Relaxed structures from a DFT study of these cases:
- an O vacancy with added H near the interface of Al2O3 on As-terminated GaAs(001)
- an O vacancy near the interface of Al2O3 on As-terminated GaAs(001)

They can include metastable forms and reference structures, such as a clean host or a free molecule. Learned potentials proposed many of the starting structures, and made any amorphous part.

A periodic cell (Al56As56Ga48H5O77, charge +1), relaxed in r2SCAN:
242
Lattice="11.3358 0 0 0 11.3358 0 -0.0883 -0.3394 31.3893" pbc="T T T"
As 9.628 3.443 0.04
As 3.659 3.513 0.244
As 1.157 6.526 0.274
As 7.546 7.274 0.285
As 0.893 0.379 0.375
H 0.092 5.465 0.5
As 10.336 9.998 0.535
As 4.872 10.12 0.742
As 6.583 0.56 0.925
Ga 8.595 5.254 1.385
Ga 11.191 2.482 1.591
Ga 5.406 2.658 1.74
Ga 2.736 5.245 1.687
Ga 0.062 8.053 1.812
Ga 5.931 8.146 1.869
Ga 2.784 10.993 1.881
Ga 8.611 10.911 2.075
As 7.115 3.932 3.006
As 4.285 6.697 3.05
As 1.356 3.808 3.142
As 9.878 6.641 3.118
As 4.165 1.134 3.284
As 9.985 1.128 3.29
As 1.485 9.452 3.254
As 7.19 9.497 3.446
Ga 5.703 5.286 4.5
Ga 8.466 2.531 4.576
Ga -0.013 5.254 4.552
Ga 2.924 8.031 4.613
Ga 0.055 10.94 4.633
Ga 2.759 2.512 4.682
Ga 8.602 8.005 4.716
Ga 5.659 10.998 4.659
As 7.122 1.063 6.03
As 4.294 3.898 6.004
As 9.926 3.873 6.035
As 1.467 6.626 6
As 4.292 9.5 6.042
As 1.443 1.009 6.087
As 7.099 6.629 6.051
As 10.007 9.496 6.058
Ga 5.7 2.467 7.434
Ga 0.1 8.071 7.439
Ga 8.557 10.938 7.435
Ga 0.007 2.431 7.464
Ga 2.888 5.264 7.467
Ga 8.535 5.254 7.482
Ga 5.726 8.092 7.464
Ga 2.89 10.921 7.471
As 4.332 1.011 8.858
As 9.966 0.994 8.895
As 1.474 3.824 8.877
As 7.135 3.826 8.887
As 4.317 6.671 8.896
As 9.997 6.673 8.854
As 1.497 9.476 8.873
As 7.168 9.502 8.872
Ga 2.91 2.4 10.293
Ga 8.547 2.413 10.315
Ga 5.747 5.247 10.312
Ga 0.06 5.254 10.291
Ga 2.911 8.091 10.319
Ga 8.607 8.083 10.296
Ga 0.074 10.879 10.283
Ga 5.768 10.945 10.29
As 1.505 0.944 11.684
As 4.355 3.799 11.713
As 9.957 3.86 11.709
As 1.497 6.645 11.717
As 7.211 6.644 11.712
As 4.349 9.527 11.694
As 10.023 9.471 11.744
As 7.197 0.973 11.76
Ga 0.03 2.357 13.027
Ga 2.933 5.221 13.109
Ga 5.807 8.117 13.064
Ga 5.774 2.395 13.175
Ga 8.578 5.242 13.238
Ga 0.103 8.043 13.182
Ga 2.949 10.919 13.172
Ga 8.652 10.903 13.198
As 1.506 3.693 14.396
As 4.428 6.666 14.432
As 7.2 9.456 14.547
As 4.367 0.995 14.603
As 10.102 0.992 14.578
As 1.573 9.431 14.575
As 7.172 3.785 14.658
As 10.047 6.638 14.68
Ga 0.102 4.965 15.91
Ga 3.097 8.057 15.943
Ga 2.927 2.473 16.011
Ga 5.654 5.215 15.995
Ga 0.307 10.938 16.044
Ga 5.803 10.865 16.005
Ga 8.645 2.343 16.081
Ga 8.653 8.176 16.104
As 2.114 5.982 17.011
As 9.691 10.084 17.137
As 3.885 4.273 17.438
As 4.579 9.271 17.422
As 1.816 0.896 17.495
As 7.104 0.975 17.527
As 10.261 3.52 17.529
As 7.075 6.681 17.487
H 6.017 2.068 17.605
Al 9.113 5.525 18.084
H 1.673 6.255 18.433
Al 3.655 10.922 18.909
Al 9.911 9.898 19.455
O 9.585 6.143 19.646
O 4.984 0.497 19.856
O 10.846 8.371 19.94
Al 6.915 6.388 20.004
O 2.329 10.51 20.041
O 8.247 10.21 20.057
Al 7.104 0.243 20.161
O 2.229 7.631 20.204
O 2.524 2.115 20.347
O 5.123 6.329 20.382
Al 1.124 9.164 20.367
O 11.203 10.758 20.441
Al 1.251 0.711 20.463
O 8.026 1.793 20.524
O 5.276 3.365 20.518
H 4.937 9.052 20.519
Al 4.247 1.923 20.619
O 0.056 2.103 20.633
O 0.229 4.799 20.64
O 7.666 4.81 20.567
Al 4.021 7.747 20.622
O 2.712 4.788 20.778
Al 1.489 6.066 20.797
O 7.761 7.71 20.798
Al 9.739 4.876 20.939
Al 7.014 3.242 20.962
Al 1.367 3.413 20.965
Al 9.582 7.525 20.96
Al 4.436 4.86 21.185
Al 9.775 1.761 21.274
Al 7.741 9.299 21.732
O 9.447 3.386 22.011
O 7.051 11.01 22.028
O 9.506 9.041 22.077
O 0.989 9.178 22.139
O 9.727 6.168 22.171
O 1.573 0.688 22.308
O 4.283 1.653 22.375
O 3.703 7.746 22.383
Al 10.832 10.258 22.366
O 9.95 0.509 22.485
O 1.263 6.504 22.517
O 6.819 2.906 22.711
O 1.362 3.546 22.892
O 4.721 4.927 22.85
Al 3.203 0.377 23.008
Al 2.044 8.057 22.985
O 6.63 8.606 23.098
O 3.916 10.222 23.095
Al 4.878 8.843 23.168
Al 8.417 3.122 23.457
Al 1.24 1.907 23.608
Al 5.373 2.332 23.584
Al 7.46 0.217 23.69
Al 1.251 5.18 23.7
Al 9.48 6.004 23.892
O 11.114 10.437 24.162
O 8.504 1.6 24.254
O 5.932 0.807 24.409
O 8.439 4.585 24.373
O 8.684 7.46 24.417
O 2.642 1.185 24.491
O 8.584 10.459 24.547
Al 9.942 0.49 24.578
O 11.185 1.893 24.633
Al 4.545 5.133 24.572
O 11.032 5.444 24.639
O 2.667 5.67 24.631
O 2.005 8.607 24.667
Al 6.706 7.708 24.76
O 4.847 3.346 24.874
O 4.912 8.26 24.858
O 6.251 5.992 25.051
Al 9.054 8.941 25.331
Al 0.705 9.637 25.383
Al 3.5 8.94 25.724
Al 7.455 4.964 25.858
O 4.097 10.566 26.035
Al 5.518 0.265 26.059
Al 2.742 0.602 26.194
O 7.51 8.555 26.24
O 10.666 8.807 26.259
Al 11.244 2.042 26.433
Al 2.67 6.024 26.41
O 1.656 10.564 26.445
O 10.194 0.581 26.508
O 4.108 5.05 26.47
Al 10.761 5.163 26.45
O 8.96 5.689 26.626
Al 4.68 3.391 26.672
O 4.416 1.52 26.812
O 1.659 2.01 26.785
O 6.509 3.839 26.919
O 3.124 7.697 26.936
O 6.914 -0.009 26.967
O 10.534 3.532 26.986
O 1.055 5.642 26.978
Al 7.648 8.435 27.967
Al 11.064 8.717 28.078
Al 10.269 0.344 28.274
O 3.707 3.169 28.398
Al 8.795 5.705 28.415
Al 1.704 2.42 28.538
O 7.362 6.768 28.47
O 9.352 8.615 28.591
Al 6.896 0.15 28.68
Al 4.399 1.421 28.734
O 11.164 1.805 28.678
Al 6.766 3.595 28.699
O 0.995 7.658 28.668
Al 2.916 7.739 28.734
O 0.109 10.362 28.689
O 10.495 5.549 28.757
O 8.424 4.063 28.879
Al 0.988 5.774 28.904
O 5.093 -0.208 29.032
O 2.607 0.916 29.011
O 6.196 1.952 28.968
O 2.865 5.919 29.021
O 8.755 0.027 29.132
Al 10.502 3.58 29.057
O 1.026 3.929 29.153
O 7.061 9.539 29.244
O 4.794 7.803 29.286
O 5.614 4.882 29.36
O 2.906 9.456 29.355
Al 1.705 10.768 29.499
Al 3.863 4.513 29.595
Al 6.064 6.585 29.722
Al 4.718 9.559 29.735
Al 8.769 9.725 29.949
H 6.872 0.393 30.858

A periodic cell (Al56As56Ga48H5O77, net moment 1 μB), relaxed in r2SCAN:
242
Lattice="11.3358 0 0 0 11.3358 0 -0.0883 -0.3394 31.3893" pbc="T T T"
As 9.63 3.451 0.033
As 3.664 3.525 0.23
As 1.16 6.535 0.264
As 7.54 7.274 0.279
As 0.891 0.382 0.366
H 0.093 5.474 0.479
As 10.333 10.001 0.523
As 4.869 10.123 0.732
As 6.579 0.563 0.915
Ga 8.591 5.256 1.385
Ga 11.187 2.487 1.592
Ga 5.403 2.661 1.737
Ga 2.732 5.247 1.683
Ga 0.059 8.053 1.809
Ga 5.925 8.147 1.866
Ga 2.78 10.994 1.878
Ga 8.606 10.913 2.07
As 7.111 3.933 3.006
As 4.279 6.698 3.049
As 1.353 3.81 3.141
As 9.875 6.643 3.116
As 4.162 1.135 3.28
As 9.98 1.129 3.287
As 1.48 9.454 3.252
As 7.185 9.498 3.442
Ga 5.698 5.287 4.503
Ga 8.463 2.53 4.581
Ga 11.319 5.254 4.554
Ga 2.918 8.032 4.617
Ga 0.05 10.941 4.636
Ga 2.756 2.511 4.683
Ga 8.595 8.006 4.717
Ga 5.656 10.997 4.662
As 7.117 1.062 6.034
As 4.288 3.898 6.007
As 9.921 3.872 6.04
As 1.461 6.627 6.005
As 4.286 9.5 6.046
As 1.437 1.01 6.089
As 7.093 6.629 6.055
As 10 9.497 6.06
Ga 5.692 2.465 7.44
Ga 0.092 8.072 7.443
Ga 8.552 10.935 7.442
Ga 0.002 2.429 7.471
Ga 2.882 5.263 7.472
Ga 8.528 5.252 7.488
Ga 5.72 8.089 7.471
Ga 2.883 10.92 7.478
As 4.325 1.01 8.868
As 9.959 0.992 8.904
As 1.468 3.822 8.885
As 7.125 3.823 8.894
As 4.31 6.669 8.905
As 9.99 6.675 8.86
As 1.487 9.475 8.881
As 7.161 9.501 8.881
Ga 2.9 2.396 10.303
Ga 8.537 2.41 10.322
Ga 5.738 5.24 10.322
Ga 0.054 5.255 10.294
Ga 2.904 8.089 10.325
Ga 8.601 8.081 10.305
Ga 0.065 10.875 10.294
Ga 5.759 10.94 10.297
As 1.498 0.939 11.698
As 4.346 3.79 11.732
As 9.949 3.859 11.711
As 1.489 6.644 11.727
As 7.2 6.644 11.722
As 4.337 9.528 11.705
As 7.187 0.968 11.771
As 10.014 9.467 11.761
Ga 0.019 2.36 13.024
Ga 2.925 5.221 13.122
Ga 5.794 8.113 13.067
Ga 5.762 2.375 13.192
Ga 8.568 5.237 13.239
Ga 0.099 8.039 13.193
Ga 2.939 10.912 13.187
Ga 8.64 10.902 13.212
As 1.493 3.689 14.405
As 4.415 6.671 14.451
As 4.356 0.976 14.64
As 10.1 0.994 14.582
As 1.564 9.426 14.6
As 7.184 9.449 14.561
As 7.162 3.775 14.663
As 10.038 6.633 14.688
Ga 0.091 4.959 15.915
Ga 2.912 2.467 16.015
Ga 5.648 5.209 15.99
Ga 3.098 8.068 15.97
Ga 5.782 10.826 16.041
Ga 0.292 10.939 16.045
Ga 8.645 2.344 16.081
Ga 8.644 8.17 16.1
As 2.101 5.979 17.016
As 9.661 10.098 17.126
As 3.877 4.269 17.434
As 1.785 0.908 17.526
As 7.095 0.974 17.524
As 10.269 3.498 17.545
As 7.101 6.649 17.478
As 4.594 9.205 17.508
H 6.005 2.065 17.608
Al 9.122 5.499 18.071
H 1.65 6.223 18.444
Al 3.634 10.948 18.859
Al 9.918 9.905 19.433
O 9.595 6.151 19.627
O 4.974 0.511 19.829
O 10.861 8.38 19.927
Al 6.929 6.399 19.976
O 8.255 10.221 20.047
O 2.339 10.524 20.035
Al 7.108 0.256 20.125
O 2.248 7.657 20.186
O 2.529 2.14 20.337
Al 1.137 9.181 20.349
Al 1.254 0.731 20.419
O 5.136 6.349 20.364
O 11.203 10.772 20.424
O 8.032 1.805 20.513
O 5.282 3.38 20.506
Al 4.251 1.936 20.595
O 0.06 2.122 20.624
O 0.24 4.817 20.627
O 7.675 4.82 20.559
Al 4.048 7.782 20.591
H 5.02 9.065 20.654
O 2.721 4.808 20.766
Al 1.503 6.089 20.768
O 7.774 7.719 20.779
Al 7.019 3.254 20.945
Al 1.375 3.432 20.948
Al 9.747 4.885 20.918
Al 9.592 7.534 20.938
Al 4.445 4.882 21.164
Al 9.78 1.773 21.256
Al 7.748 9.312 21.705
O 9.455 3.398 21.999
O 7.053 11.023 22.011
O 9.514 9.051 22.061
O 0.997 9.194 22.122
O 9.734 6.177 22.152
O 1.575 0.7 22.282
Al 10.839 10.271 22.339
O 4.291 1.653 22.353
O 3.704 7.746 22.359
O 9.953 0.522 22.472
O 1.267 6.52 22.495
O 6.822 2.916 22.697
O 4.731 4.937 22.832
O 1.369 3.56 22.875
Al 3.202 0.381 22.979
Al 2.053 8.071 22.961
O 6.647 8.619 23.082
Al 4.891 8.851 23.113
O 3.903 10.22 23.106
Al 8.42 3.133 23.438
Al 1.245 1.917 23.579
Al 5.375 2.338 23.564
Al 7.463 0.227 23.669
Al 1.258 5.195 23.673
Al 9.487 6.013 23.87
O 11.116 10.446 24.141
O 8.506 1.611 24.239
O 5.936 0.815 24.394
O 8.447 4.595 24.358
O 8.693 7.467 24.403
Al 9.947 0.501 24.549
O 2.647 1.195 24.467
O 8.587 10.472 24.532
O 11.193 1.904 24.609
Al 4.551 5.142 24.551
O 11.039 5.454 24.619
O 2.671 5.678 24.612
O 2.006 8.611 24.649
Al 6.71 7.72 24.735
O 4.92 8.266 24.817
O 4.851 3.354 24.856
O 6.258 6.002 25.036
Al 9.058 8.951 25.309
Al 0.71 9.648 25.359
Al 3.514 8.942 25.684
Al 7.462 4.975 25.841
Al 5.518 0.269 26.041
O 4.096 10.57 26.023
Al 2.742 0.612 26.169
O 7.515 8.564 26.221
O 10.67 8.818 26.24
Al 11.25 2.055 26.404
Al 10.768 5.171 26.428
Al 2.674 6.034 26.388
O 1.646 10.586 26.422
O 10.199 0.598 26.491
O 4.112 5.059 26.451
O 8.967 5.697 26.613
Al 4.684 3.4 26.653
O 4.417 1.527 26.794
O 1.663 2.021 26.768
O 6.514 3.849 26.901
O 3.134 7.707 26.91
O 6.912 -0.004 26.953
O 10.543 3.541 26.969
O 1.059 5.654 26.961
Al 7.656 8.447 27.948
Al 11.071 8.731 28.056
Al 10.275 0.36 28.255
O 3.716 3.179 28.38
Al 8.802 5.714 28.402
Al 1.702 2.426 28.523
O 7.37 6.78 28.457
O 1 7.67 28.645
O 9.36 8.628 28.573
Al 6.898 0.157 28.665
Al 4.401 1.43 28.717
O 11.17 1.817 28.672
Al 6.769 3.605 28.682
O 10.5 5.558 28.75
Al 2.923 7.751 28.709
O 0.113 10.375 28.672
O 6.2 1.961 28.949
O 8.428 4.072 28.864
Al 0.994 5.786 28.89
O 5.096 -0.198 29.021
O 2.608 0.927 28.998
O 2.871 5.931 29.003
O 8.761 0.041 29.112
Al 10.508 3.591 29.052
O 1.034 3.94 29.138
O 7.071 9.551 29.226
O 5.619 4.894 29.34
O 4.799 7.816 29.266
O 2.907 9.466 29.337
Al 1.706 10.779 29.49
Al 3.868 4.523 29.579
Al 6.069 6.596 29.709
Al 4.716 9.57 29.725
Al 8.778 9.74 29.931
H 6.873 0.394 30.848

A periodic cell (Al56As56Ga48H5O77, net moment 1 μB), relaxed in r2SCAN:
242
Lattice="11.3358 0 0 0 11.3358 0 -0.0883 -0.3394 31.3893" pbc="T T T"
As 9.637 3.46 0.064
As 3.651 3.543 0.261
As 1.16 6.553 0.277
As 7.534 7.287 0.319
As 0.891 0.403 0.387
H 0.092 5.494 0.5
As 10.34 10.026 0.572
As 4.862 10.143 0.75
As 6.571 0.584 0.926
Ga 8.587 5.277 1.395
Ga 11.185 2.516 1.623
Ga 5.393 2.684 1.741
Ga 2.727 5.28 1.693
Ga 0.054 8.078 1.814
Ga 5.912 8.176 1.884
Ga 2.769 11.023 1.89
Ga 8.589 10.947 2.082
As 7.086 3.974 3.002
As 4.252 6.745 3.057
As 9.855 6.684 3.116
As 1.335 3.858 3.151
As 4.139 1.177 3.279
As 9.953 1.168 3.298
As 1.457 9.491 3.257
As 7.159 9.544 3.453
Ga 5.669 5.333 4.49
Ga 11.289 5.306 4.547
Ga 8.428 2.582 4.568
Ga 2.886 8.082 4.615
Ga 0.019 10.98 4.628
Ga 2.731 2.557 4.674
Ga 8.57 8.051 4.707
Ga 5.621 11.051 4.651
As 7.066 1.132 6.017
As 9.872 3.939 6.02
As 4.244 3.963 5.991
As 1.411 6.694 5.993
As 7.047 6.692 6.036
As 4.231 9.578 6.028
As 9.957 9.555 6.05
As 1.391 1.07 6.069
Ga 5.64 2.539 7.417
Ga 11.286 2.497 7.428
Ga 2.83 5.336 7.44
Ga 0.04 8.137 7.429
Ga 5.663 8.17 7.421
Ga 8.497 11.006 7.402
Ga 8.475 5.319 7.461
Ga 2.824 10.994 7.461
As 4.25 1.106 8.842
As 1.396 3.906 8.837
As 4.237 6.776 8.85
As 9.92 6.75 8.839
As 7.083 9.59 8.827
As 9.891 1.079 8.852
As 7.055 3.915 8.869
As 1.415 9.561 8.864
Ga 8.502 8.17 10.238
Ga -0.028 10.971 10.245
Ga 5.683 11.03 10.24
Ga 2.823 2.512 10.259
Ga 8.475 2.494 10.264
Ga -0.017 5.321 10.254
Ga 5.663 5.374 10.255
Ga 2.833 8.175 10.29
As 1.401 1.052 11.628
As 7.1 1.074 11.7
As 9.857 3.945 11.676
As 4.248 3.971 11.655
As 1.405 6.728 11.677
As 7.106 6.764 11.682
As 4.268 9.626 11.66
As 9.878 9.572 11.688
Ga 11.274 2.456 12.976
Ga 5.707 2.58 13.033
Ga 5.708 8.227 13.046
Ga 2.845 5.362 13.119
Ga 11.278 8.11 13.06
Ga 2.851 11.036 13.078
Ga 8.462 5.344 13.174
Ga 8.493 10.978 13.155
As 4.257 1.235 14.403
As 1.382 3.812 14.354
As 1.399 9.518 14.39
As 9.918 1.106 14.498
As 4.33 6.851 14.482
As 7.047 3.92 14.599
As 9.91 6.75 14.614
As 7.016 9.606 14.599
Ga -0.028 5.088 15.845
Ga 0.185 11.091 15.789
Ga 5.618 -0.121 15.877
Ga 2.815 2.557 15.906
Ga 2.885 8.275 15.884
Ga 8.51 2.482 16.007
Ga 5.542 5.32 15.99
Ga 8.454 8.2 16.052
As 1.971 6.141 16.944
As 9.925 9.82 17.137
As 3.675 10.306 17.138
As 1.842 0.721 17.306
As 10.242 3.518 17.436
As 3.714 4.385 17.379
As 7.067 1.065 17.455
As 7.078 6.653 17.522
H 6.06 2.197 17.686
Al 9.085 5.45 18.121
H 1.511 6.393 18.355
Al 9.857 9.871 19.55
Al 4.066 10.124 19.555
O 9.636 6.057 19.663
O 10.791 8.339 19.91
Al 6.919 6.309 20.035
O 8.176 10.143 20.038
O 5.206 0.262 20.111
O 2.336 10.419 20.097
O 2.127 7.495 20.198
O 2.612 1.975 20.329
Al 7.097 0.14 20.437
O 5.142 6.264 20.374
Al 1.105 9.053 20.37
Al 1.332 0.594 20.496
O 5.311 3.245 20.527
O 7.684 4.72 20.542
Al 4.033 7.76 20.472
O 11.202 10.707 20.455
O 8.064 1.692 20.551
Al 4.327 1.761 20.649
O 0.138 2.004 20.63
O 0.289 4.681 20.656
O 2.764 4.671 20.79
Al 1.535 5.948 20.847
Al 9.818 4.799 20.95
O 7.796 7.571 20.866
Al 7.057 3.155 20.97
Al 1.455 3.299 20.963
Al 9.596 7.458 20.987
Al 4.483 4.789 21.193
Al 9.851 1.675 21.285
H 5.797 9.045 21.39
Al 7.631 9.152 21.811
O 9.501 3.304 22.004
O 9.487 9.001 22.054
O 0.97 9.067 22.143
O 9.809 6.088 22.182
O 7.209 10.965 22.195
O 1.661 0.599 22.338
O 3.757 7.742 22.265
O 4.339 1.567 22.42
Al 10.837 10.171 22.4
O 10.038 0.464 22.531
O 1.353 6.403 22.561
O 6.878 2.832 22.73
O 1.447 3.447 22.897
O 4.792 4.877 22.859
Al 2.123 7.996 22.948
Al 5.064 8.777 23.012
Al 3.28 0.277 23.068
O 4.015 10.132 23.176
O 6.838 8.561 23.37
Al 8.483 3.038 23.464
Al 1.316 1.819 23.622
Al 5.441 2.252 23.616
Al 1.342 5.075 23.724
Al 7.55 0.136 23.843
Al 9.589 5.911 23.908
O 11.191 10.375 24.181
O 8.587 1.547 24.319
O 8.521 4.501 24.383
O 5.999 0.753 24.477
O 2.705 1.108 24.532
O 8.89 7.356 24.504
Al 10.035 0.43 24.627
Al 4.617 5.073 24.586
O 2.056 8.539 24.644
O -0.065 1.838 24.66
O 11.123 5.307 24.656
O 2.745 5.565 24.663
O 8.703 10.412 24.674
O 4.919 8.101 24.774
O 4.9 3.283 24.89
Al 6.7 7.629 24.88
O 6.328 5.896 25.104
Al 9.125 8.846 25.372
Al 0.774 9.559 25.394
Al 3.579 8.844 25.646
Al 7.543 4.865 25.873
Al 5.552 0.18 26.102
O 4.146 10.465 26.062
Al 2.789 0.524 26.229
O 7.568 8.461 26.292
O 10.741 8.757 26.301
Al -0.009 2 26.445
Al 2.739 5.959 26.431
O 4.181 4.989 26.509
Al 10.832 5.091 26.463
O 1.682 10.515 26.468
O 10.276 0.558 26.559
Al 4.74 3.325 26.687
O 9.029 5.592 26.658
O 4.457 1.444 26.84
O 1.725 1.948 26.837
O 6.574 3.753 26.935
O 3.183 7.646 26.919
O 6.962 -0.084 26.99
O 10.619 3.471 27.039
O 1.116 5.593 27.001
Al 7.719 8.386 28.018
Al 11.129 8.691 28.096
Al 10.336 0.324 28.317
O 3.777 3.116 28.421
Al 8.857 5.638 28.437
O 7.44 6.718 28.52
Al 1.754 2.37 28.589
O 9.42 8.588 28.628
Al 6.95 0.098 28.699
Al 6.815 3.541 28.718
O 1.054 7.622 28.671
Al 2.966 7.709 28.714
O 0.162 10.329 28.733
Al 4.451 1.369 28.753
O 11.235 1.767 28.771
O 10.552 5.5 28.802
O 8.471 4.006 28.904
Al 1.044 5.742 28.92
O 5.144 -0.261 29.038
O 6.246 1.898 28.992
O 2.921 5.891 29.027
O 2.667 0.875 29.07
Al 10.575 3.542 29.102
O 8.809 0.009 29.154
O 1.1 3.898 29.191
O 4.849 7.776 29.281
O 7.13 9.508 29.276
O 5.669 4.841 29.374
O 2.942 9.414 29.374
Al 1.75 10.733 29.541
Al 3.912 4.482 29.594
Al 6.108 6.547 29.738
Al 4.746 9.521 29.751
Al 8.833 9.711 29.968
H 6.864 0.415 30.862

A periodic cell (Al56As56Ga48H5O77, charge -1), relaxed in r2SCAN:
242
Lattice="11.3358 0 0 0 11.3358 0 -0.0883 -0.3394 31.3893" pbc="T T T"
As 9.645 3.469 0.07
As 3.676 3.551 0.26
As 1.188 6.553 0.276
As 7.529 7.264 0.34
As 0.903 0.387 0.405
H 0.118 5.489 0.471
As 10.342 10.013 0.57
As 4.869 10.126 0.761
As 6.578 0.57 0.937
Ga 8.589 5.259 1.422
Ga 11.192 2.5 1.625
Ga 2.737 5.263 1.71
Ga 5.404 2.669 1.76
Ga 0.067 8.058 1.823
Ga 5.917 8.152 1.903
Ga 2.779 11.002 1.911
Ga 8.6 10.924 2.095
As 7.104 3.943 3.027
As 4.268 6.714 3.076
As 9.875 6.658 3.131
As 1.35 3.829 3.159
As 9.97 1.144 3.305
As 4.156 1.15 3.298
As 1.473 9.462 3.273
As 7.176 9.515 3.465
Ga 5.688 5.301 4.519
Ga 8.452 2.546 4.596
Ga 11.311 5.271 4.569
Ga 2.906 8.046 4.638
Ga 0.036 10.955 4.648
Ga 2.747 2.528 4.697
Ga 8.59 8.022 4.729
Ga 5.643 11.014 4.677
As 7.099 1.085 6.038
As 4.272 3.92 6.014
As 9.905 3.895 6.043
As 1.444 6.647 6.013
As 1.415 1.032 6.091
As 7.079 6.651 6.057
As 4.266 9.523 6.053
As 9.982 9.521 6.068
Ga 5.672 2.487 7.441
Ga 0.074 8.096 7.444
Ga 8.525 10.961 7.445
Ga -0.021 2.453 7.474
Ga 2.863 5.287 7.477
Ga 8.51 5.274 7.489
Ga 5.699 8.111 7.471
Ga 2.854 10.943 7.478
As 9.969 6.703 8.848
As 4.292 1.037 8.851
As 9.925 1.024 8.897
As 1.44 3.853 8.877
As 7.099 3.85 8.883
As 4.281 6.702 8.898
As 1.455 9.506 8.876
As 7.128 9.532 8.871
Ga 2.871 2.425 10.287
Ga 8.503 2.442 10.319
Ga 0.029 5.289 10.288
Ga 5.713 5.272 10.306
Ga 2.871 8.123 10.32
Ga 8.578 8.116 10.28
Ga 0.022 10.905 10.285
Ga 5.706 10.961 10.284
As 1.461 0.972 11.663
As 7.128 0.995 11.736
As 4.31 3.829 11.7
As 9.915 3.902 11.691
As 1.454 6.69 11.715
As 7.176 6.687 11.679
As 9.967 9.502 11.744
As 4.286 9.563 11.702
Ga -0.003 2.402 12.984
Ga 5.772 8.144 13.031
Ga 2.904 5.269 13.096
Ga 5.711 2.406 13.158
Ga 8.542 5.306 13.209
Ga 0.056 8.082 13.184
Ga 2.856 10.94 13.178
Ga 8.551 10.918 13.181
As 1.458 3.751 14.354
As 4.414 6.705 14.411
As 10.018 1.034 14.483
As 4.27 1.032 14.59
As 7.123 3.829 14.58
As 1.484 9.468 14.611
As 7.107 9.478 14.558
As 9.992 6.702 14.678
Ga 0.082 5.029 15.877
Ga 3.102 8.102 15.919
Ga 2.841 2.509 15.97
Ga 8.652 2.461 15.962
Ga 5.635 5.221 15.958
Ga 5.608 10.832 15.987
Ga 0.113 11.006 15.988
Ga 8.576 8.22 16.12
As 2.093 6.041 16.957
As 9.517 10.177 17.173
As 7.041 1.076 17.266
H 5.95 2.158 17.448
As 3.843 4.302 17.39
As 1.42 1.148 17.451
As 10.302 3.502 17.46
As 7.17 6.56 17.453
As 4.524 9.247 17.551
Al 9.231 5.488 18.054
Al 2.757 10.68 18.19
H 1.748 6.406 18.372
Al 9.719 10.042 19.526
Al 7.115 0.393 19.639
O 9.698 6.091 19.643
O 1.869 10.425 19.744
Al 7.13 6.228 19.893
O 10.674 8.567 19.92
O 5.456 0.585 20.077
O 1.905 7.461 20.095
O 8.032 10.303 20.175
Al 1.052 8.92 20.296
Al 1.177 0.701 20.418
O 2.627 1.983 20.356
O 10.739 -0.189 20.539
O 8.146 1.675 20.461
O 7.857 4.641 20.524
Al 4.373 1.768 20.644
O 5.378 3.267 20.579
O 5.476 6.119 20.579
O 0.136 2.154 20.696
O 0.309 4.742 20.741
O 7.844 7.638 20.653
O 2.79 4.683 20.814
Al 9.809 4.766 20.949
Al 1.569 5.997 20.878
Al 9.6 7.506 20.947
Al 7.154 3.09 20.978
Al 1.466 3.35 20.996
Al 4.507 4.705 21.063
Al 9.879 1.51 21.246
H 5.774 9.12 21.268
Al 7.552 9.189 21.608
O 9.492 3.228 22.039
O 9.394 9.012 22.085
O 0.956 9.2 22.057
O 9.762 6.114 22.159
Al 5.26 6.821 22.191
O 1.549 0.675 22.299
O 4.293 1.629 22.444
Al 10.727 10.215 22.409
O 3.919 7.848 22.511
O 1.446 6.533 22.589
O 9.892 0.491 22.72
O 6.883 2.782 22.74
O 4.785 5.204 22.817
O 1.451 3.54 22.945
Al 2.222 8.191 22.878
Al 3.155 0.391 23.033
O 6.546 7.678 22.997
Al 5.262 9.25 22.992
O 6.878 10.254 22.969
O 3.832 10.22 23.139
Al 8.503 2.944 23.496
Al 1.213 1.902 23.601
Al 5.466 2.174 23.628
Al 1.323 5.192 23.722
Al 9.509 5.913 23.867
Al 7.493 0.005 24.208
O 11.192 10.376 24.176
O 8.466 4.482 24.366
O 2.589 1.173 24.525
O 8.474 1.512 24.489
O 8.755 7.367 24.467
O 5.907 0.752 24.585
Al 4.563 5.075 24.634
O 11.073 5.395 24.642
O 2.115 8.622 24.633
Al 10.017 0.438 24.66
O 11.191 1.914 24.67
O 2.749 5.593 24.689
O 4.888 3.319 24.81
Al 6.767 7.594 24.805
O 5.236 8.6 24.843
O 8.785 10.383 24.906
O 6.233 5.912 25.159
Al 0.786 9.574 25.38
Al 9.166 8.778 25.451
Al 3.664 8.896 25.591
Al 7.5 4.861 25.857
O 3.966 10.543 26.137
Al 5.417 0.171 26.175
Al 2.659 0.574 26.221
O 7.605 8.403 26.313
O 10.792 8.677 26.294
Al -0.047 2.062 26.449
Al 10.801 5.14 26.447
O 4.142 4.953 26.518
Al 2.729 5.971 26.464
O 1.505 10.627 26.501
O 10.261 0.626 26.598
O 8.985 5.613 26.641
Al 4.727 3.31 26.66
O 1.685 2.03 26.848
O 4.407 1.497 26.855
O 6.545 3.742 26.918
O 3.256 7.665 26.862
O 6.88 -0.128 26.972
O 1.087 5.634 26.988
O 10.596 3.53 27.062
Al 7.71 8.398 28.031
Al 11.139 8.719 28.093
Al 10.341 0.369 28.336
O 3.74 3.133 28.448
Al 8.836 5.655 28.428
Al 1.741 2.414 28.605
O 7.436 6.739 28.552
O 9.421 8.622 28.614
Al 6.933 0.109 28.686
Al 6.798 3.554 28.707
O 1.081 7.657 28.65
Al 2.991 7.743 28.673
Al 4.419 1.399 28.773
O 11.229 1.812 28.812
O 10.531 5.553 28.801
O 0.135 10.349 28.771
O 8.451 4.025 28.898
Al 1.032 5.783 28.91
O 5.125 -0.237 29.04
O 6.233 1.909 28.977
O 2.923 5.915 28.96
O 8.791 0.043 29.137
O 2.638 0.898 29.069
Al 10.567 3.581 29.113
O 1.087 3.95 29.196
O 4.85 7.795 29.282
O 7.129 9.533 29.283
O 5.656 4.859 29.356
O 2.945 9.439 29.354
Al 1.741 10.75 29.544
Al 3.9 4.509 29.587
Al 6.103 6.557 29.756
Al 4.741 9.542 29.761
Al 8.843 9.749 29.953
H 6.872 0.397 30.871
